triclinic SnPt$_3$S$_4$Se$_2$Te$_2$ [P1]
functional: HSE06+D3(BJ)
calculated electronic band gap: 0.00 eV

Ca2MgO3 [Immm], at 4.5 GPa
functional: CAM-B3LYP
calculated electronic band gap: 9.15 eV